{"formula": "CrFeB2", "sg": "Cmcm, #63", "xc": "PET-OMat-S (machine-learned potential)", "ΔE_f [eV atom⁻¹]": -0.37}
{"formula": "Ni3Cd", "sg": "Pmm2, #25", "xc": "DFT (r2SCAN)", "remark": "doubtful", "V/N [A^3/atom]": 12.7}
{"formula": "Ti3Ru5", "sg": "P4/mmm", "xc": "DFT-PBEsol", "compression modulus [GPa]": 247}
{"formula": "Ge3Pb6C", "sg": "R3m", "xc": "DFT (r2SCAN)", "V/N [A^3/atom]": 31.2}